Simulation summary

ilmenite-type MgSiO3, Re at the Mg position, 1 in every 14 substituted
functional: r2SCANh
remark: doubtful: differences from other cells or methods may come from unequal k-meshes, smearings or other settings
largest spin moment on one atom: 0.605 μB

Hf6PtAl2 (#189), Cd at the Al position, 1 in every 6 substituted
functional: PBEsol
density of states within about 0.4 eV of the Fermi level: 0.910 states/eV per atom

tetragonal Nb4N3
functional: optB88-vdW
density of states within about 0.4 eV of the Fermi level: 0.406 states/eV per atom

Ba4As (#87), neutral As vacancy, Ba-rich environment, 25 atoms per supercell
functional: PBEsol
formation energy: 0.51 eV